Calculated properties

When a single Nb adatom on Rh(110) is calculated with GGA-PBEsol (remark: the adatom is metastable, as it's lower once it enters or rearranges the surface), the adatom–surface-atom exchange energy is -0.559 eV.
We ran PBEsol on r2SCAN geometries on Si impurity in RhAl (rhodium aluminide) (Pm-3m, cubic) (chemical-potential range limited by precipitation of the pure elements or by vacancies forming spontaneously, without other compounds as competing phases) (remark: the same calculation in r2SCAN missed its lab check) and found that its Rh-rich equilibrium activation enthalpy of diffusion via V_Al, with its most stable site as the zero of energy is 1.99 eV and its equilibrium Ea for Al-vacancy-assisted diffusion from the ground-state site, Al-rich is 3.92 eV.
When a missing zirconium atom in zircon-type ZrSiO4 (charge -1, spin 1/2, about C1 symmetry, nucleus: Si with 4 O at 1.63 Å, 3.47 Å from the atom with the most spin) is calculated with PBEsol on HSE06 geometries (remark: this charge is never the stable one; the state is in doubt; the isotropic part lacks core polarization), the isotropic part of the ²⁹Si hyperfine tensor is 1.58 MHz and the A_dip(²⁹Si) (A∥ = A_iso + 2A_dip) is -0.27 MHz.
We ran r²SCAN on vacancy-mediated migration of iron in AuAl2 (purple plague) (Fm-3m, cubic) (Al-site substitutional–vacancy pair, vacancy also on the Al site) (remark: not checked against measurements) and found that its solute–vacancy binding enthalpy at 0 K (positive when the pair is bound) is 0.06 eV.
When the band of the Si-H stretch of SiH bonded to Ge and two Si (one mode per cell) beside the reacting site before the step B2H6(g) → BH3* + BH3(g) (at two bonded surface atoms (bare Ge and bare Ge)) on otherwise H-passivated (110) surface of Si (computational cell 1.3 nm² in area) is calculated with GGA-PBEsol (remark: not checked against measurements; rough, from few k-points), the absolute IR intensity A per cell (E ∥ surface, both directions summed) is 60 km/mol.
We ran rev-vdW-DF2//r2SCAN+rVV10 on the removal of one surface atom as H2O(g) on initially bare rutile GeO2(110), after adsorbing 1.9 HBr per nm² (1.07 nm² cell) (remark: not checked against measurements; an upper bound; sensitive to the slab's thickness) and found that its energy of removal at the most favourable site found, using surface ligands where any are needed is 3.87 eV.
When the band of the C-C stretch of CH bonded to two C and Ru (mixed with the bend of CH bonded to two C and Ru; the higher in wavenumber of 2 such; 2 modes per cell) at the reacting site after the step RuCp2 → Ru(C5H5)* + C5H5* on uncovered (110) face of molybdenum (computational cell 1.1 nm² in area) is calculated with r2SCAN+rVV10 (remark: the product may have lower forms), the mean bond distance of the stretching bonds is 1.424 Å, the Cartesian interatomic force constant along the bond is 28.0 eV/Å² and the relative weight of the specified vibration in the band is 79 %.
We ran r²SCAN on interstitial Fe at the 30° Shockley partial in Ge (Fd-3m) (Burgers vector 1/6⟨112⟩, line along ⟨110⟩, glide plane (111), core structure: glide set, with its core atoms paired along the line, one defect per 16.1 Å of line) (remark: this method missed its lab check in Si) and found that its dislocation binding energy for a Fermi level 0.09 eV above the valence band maximum, positive if attractive is 0.55 eV and its dislocation binding energy for a Fermi level 0.23 eV above the valence band maximum, positive if attractive is 0.69 eV.